DFT (LDA) gives a neutral Ga interstitial (Ga_{i}) in Ga6N4PAs in P3m1 (supercell size: 36 atoms, reference: pure elements) (remark: doubtful: it includes the strain energy of another functional's geometry) a formation enthalpy of 1.60 eV.
optB88-vdW predicts that a neutral S interstitial (S_{i}) in SnHfS4 in C2/m (36-atom supercell) has a calculated largest eigenvalue gap in the neighborhood of the Fermi level of 0.589 eV and a calculated energy separation between the highest filled and lowest empty states of 0.589 eV.